Calculated properties

Crystal	System	Functional	Remark	Result
amorphous GeO2	one N2 molecule, at one cell's lowest site, centred 3.22 Å from the nearest atom of the undisturbed glass, closest contact N to O 3.02 Å, at rest	r2SCAN+rVV10	a learned potential made the glass	molecular Bader charge -0.01 e; intramolecular bond length 1.112 Å; maximum displacement d_max of any glass atom 0.05 Å; E_strain (glass) 0.01 eV
borosilicate glass (BSG) with 4 B atoms per 15 Si atoms (Si30B8O72 cell)	one HF molecule, at one cell's lowest site, centred 2.64 Å from the nearest atom of the undisturbed glass, closest contact H to O 1.69 Å, at rest	r2SCAN+rVV10	the glass is a bond-switching model	molecular Bader charge -0.04 e; intramolecular bond length 0.952 Å; maximum displacement d_max of any glass atom 0.07 Å; E_strain (glass) 0.06 eV
vitreous As2Se3	one NH3 molecule, at one cell's lowest site, centred 2.97 Å from the nearest atom of the undisturbed glass, closest contact N to As 2.64 Å, at rest	r2SCAN+rVV10	a learned potential made the glass	molecular Bader charge 0.06 e; length of the molecule's longest bond 1.022 Å; maximum displacement d_max of any glass atom 0.30 Å; E_strain (glass) 0.12 eV
SiO2 glass of ordinary density modelled by the bond-switching method	one HCl molecule, at one cell's bottleneck, in a ring of 7 Si and 7 O atoms, centred 2.27 Å from the nearest atom of the undisturbed glass, closest contact H to O 1.92 Å, at the transition state	r2SCAN+rVV10	the glass is a bond-switching model; the top is approximate, as no saddle converged	molecular Bader charge 0.00 e; intramolecular bond length 1.284 Å; maximum displacement d_max of any glass atom 0.39 Å; E_strain (glass) 0.48 eV
vitreous GeS2	one HF molecule, at one cell's lowest site, centred 3.04 Å from the nearest atom of the undisturbed glass, closest contacts H to S 2.14 Å and H to Ge 3.05 Å, at rest	r2SCAN+rVV10	a learned potential made the glass	molecular Bader charge -0.08 e; intramolecular bond length 0.954 Å; maximum displacement d_max of any glass atom 0.06 Å; E_strain (glass) 0.02 eV